First-principles data

* clean TiN(100) surface, reaction [C4H9S]* + ZnEt2 → Et* + [C4H9S]ZnEt (ZnEt2 = diethylzinc) at a full inhibitor layer of butanethiol (bound by BuSH → C4H9S* + ½ H2; 5.6 per nm²), surface cell area 1.78 nm², p = 10 Pa: transition-state theory on rev-vdW-DF2//r2SCAN+rVV10 (remark: not checked against measurements; in the adsorbed product the ligand only bridges to the surface; other bonds change too; the reference layer relaxed to a lower form; with estimated vibrations) Arrhenius desorption energy E$_{des}$ of the gaseous product, T = 250 °C 0.67 eV, log10 of the desorption rate constant of the gaseous product in s⁻¹ at 250 °C 11.0
* non-crystalline HfO$_{2}$ with 6.7 surface OH groups per square nanometer, reaction O-[C5H10F3Si]* + Hf(NMe2)4 → O-Hf(NMe2)3* + [C5H10F3Si]NMe2 (Hf(NMe2)4 = tetrakis(dimethylamido)hafnium) at a full inhibitor layer of (dimethylamino)dimethyl(3,3,3-trifluoropropyl)silane (bound by SiMe2(C2H4CF3)(NMe2) + H* → SiC5H10F3* + C2H7N; 1.7 per nm²), less one molecule per cell,, surface cell area 1.19 nm², p = 10 Pa: transition-state theory on HSE06-D3(BJ)//r2SCAN+rVV10 (remark: not checked against measurements; an unconfirmed saddle; one patch of a glass that a learned potential made; with estimated vibrations) log10 of the surface reaction rate constant relative to the adsorbed state, k in s⁻¹, T = 250 °C -7.4